Computed values

Calculations on Ba2IrAu (R3m) (-2.4% biaxial strain in the (0001) plane) with r2SCAN (remark: doubtful: the average over energy may be far from the value at the Fermi level itself, and can even change the other way) yield a density of electronic states g(E) within roughly 0.2 eV on either side of the Fermi level of 0.666 states/eV per atom.

With r2SCAN, we obtain for V4Ta3 (I4/mmm) a density of electronic states g(E) within roughly 0.2 eV on either side of the Fermi level of 1.558 states/eV per atom.

With PBEsol, we obtain for MoSi4C5 (R3m) (+0.5% biaxial strain in the (0001) plane) a density of electronic states g(E) within roughly 0.2 eV on either side of the Fermi level of 0.134 states/eV per atom, a strain energy per atom of 0.888 meV atom⁻¹ and an average in-plane stress (tensile positive) of 2.734 GPa.

Calculations on NpS (Fm-3m) with LDA yield a density of electronic states g(E) within roughly 0.2 eV on either side of the Fermi level of 3.098 states/eV per atom, a ⟨v_F⟩ of 1.071 10⁵ m/s, a spin polarization near E_F of 79.58 %, a polycrystalline shear modulus in the Voigt-Reuss-Hill approximation of 56.79 GPa, an aggregate Young's modulus Y (VRH) of 147.0 GPa and a c11 of 336.0 GPa.